Simulation summary

[HSE] BiSb₃O₈ [C2], +3% biaxial (001) strain at constant perpendicular cell length: theoretical bandgap energy = 3.41 eV
[SCAN+rVV10] K2AuI [Fm-3m]: average electron effective mass = 0.43 m0
[GGA-PBEsol] Rb₂K₂CdBi₂ [R3̄m]: Debye characteristic temperature from elastic data = 104.6 K
[DFT-LDA] Pb₄CdSTe₄ [R3̄m], -1.6% (0001) biaxial strain: V/N = 29.6 Å^3/atom
[HSE] TiS [P63/mmc]: lowest ω_opt(Γ) (< 0 if imaginary) = 259.8 cm-1
[r2SCAN+rVV10] NbWSe₄ [P2/m]: V/N = 21.5 Å^3/atom
[PBEsol+DMFT] HfMo2NbN4 [Pmm2]: theoretical bandgap energy = 0.00 eV
[HSE] ZrAu₃ [I4/mmm]: V/N = 18.3 Å^3/atom
[GGA-PBEsol] Zn2As2O7 [C2/m]: lowest ω_opt(Γ) (< 0 if imaginary) = -94.19 cm-1
[r²SCAN] Ba₃Mn₂O₅ [Immm] (remark: not the ground state): ρ = 6.084 g/cm3, average nearest-neighbour interatomic distance = 2.190 angstrom, lattice parameter a = 3.915 angstrom, b-axis lattice constant = 3.981 angstrom, c-axis lattice parameter = 21.08 angstrom, average Mn-site bond length (4 nearest neighbors) = 1.970 angstrom
[GGA-PBEsol] AuZnGa [P6̄2m]: lowest ω_opt(Γ) (< 0 if imaginary) = 28.17 cm-1
[GGA-PBEsol] CaMg3C6 [Pm]: longitudinal acoustic velocity (polycrystalline average) = 7.361 km/s, transverse elastic wave velocity in the polycrystal = 3.600 km/s, Debye characteristic temperature from elastic data = 505.6 K
[r2SCAN+rVV10] ZnSbO₂F [P2₁/m]: theoretical bandgap energy = 3.33 eV
[r2SCAN+D4] chalcopyrite silver aluminium diselenide, +2% uniaxial deformation along [100]: energy difference ΔE with respect to the unstrained lattice = 1.085 meV/atom, uniaxial stress (tension positive) = 0.732 GPa
[GGA-PBEsol] LaPtO₄ [P1̄], at the lattice parameters of LaNiO₄: lowest ω_opt(Γ) (< 0 if imaginary) = 85.29 cm-1
[DFT-LDA] ScIrPdIn [I4̄m2]: V/N = 16.2 Å^3/atom
[MACE-MPA-0 (machine-learned potential)] V5Pd [Cmmm], on the lattice of Nb5Pd (remark: without LO-TO splitting): highest phonon wavenumber at q = 0 (without LO–TO splitting) = 155 cm-1
[r²SCAN] IrIn6 [P4/mmm], at 1 GPa (remark: without LO-TO splitting): highest phonon wavenumber at q = 0 (without LO–TO splitting) = 163 cm-1
[optB88-vdW] CdSnSiO₅ [C2/c], 16 GPa: V/N = 11.2 Å^3/atom
[DFT-LDA] WRuPtNi [I4̄m2]: V/N = 13.3 Å^3/atom
[ωB97X] Rb₂AgIrF₆ [Fm3̄m]: theoretical bandgap energy = 9.18 eV
[HSE] fluorite-type PtGa₂, +2% uniaxial deformation along [001]: theoretical bandgap energy = 0.00 eV; vs experiment: unstrained PtGa2 (CaF2 type, Fm-3m): band gap 0 eV (a metal, no gap)
[r²SCAN] RbSc₂F₇ [Cmmm]: lowest ω_opt(Γ) (< 0 if imaginary) = 69.76 cm-1, orientationally averaged electronic relative permittivity εr,∞ = 2.343, isotropically averaged refractive index n(λ → ∞) = 1.531
[GGA-PBEsol] Al₄CO₄ (aluminium tetraoxycarbide) [Cmc2₁], -0.5% (001) biaxial strain: energy difference ΔE with respect to the unstrained lattice = 0.465 meV/atom, mean biaxial stress (tension positive) = -1.199 GPa
[HISS] TiRhCo₂ [P4/mmm]: density of states within about 0.4 eV of the Fermi energy = 0.485 states/eV per atom
[r²SCAN] ordered Ti₀.₅Hf₀.₅Cr₂ [F4̄3m]: lowest ω_opt(Γ) (< 0 if imaginary) = 178.9 cm-1
[r²SCAN] CsRbAu₂O₄ [Amm2]: orientationally averaged electronic relative permittivity εr,∞ = 3.344, isotropically averaged refractive index n(λ → ∞) = 1.829
[HSE06+D3] MgTe (magnesium telluride) [R3̄m]: lowest ω_opt(Γ) (< 0 if imaginary) = 61.83 cm-1
[PET-OMAD-S (machine-learned potential)] RbTlHgS₂ [P2/c]: Debye characteristic temperature from elastic data = 91.92 K
[r²SCAN] TaNi₄ [I4/m]: formation energy = -0.22 eV per atom
[r²SCAN] Fe₃AlNi₂ [P3m1]: V/N = 11.9 Å^3/atom
[r²SCAN] VSi₅C₆ [P3m1]: density of states within about 0.4 eV of the Fermi energy = 0.129 states/eV per atom, spin polarization around the Fermi energy = 59.87 %, maximum atom-resolved spin moment = 0.782 Bohr magnetons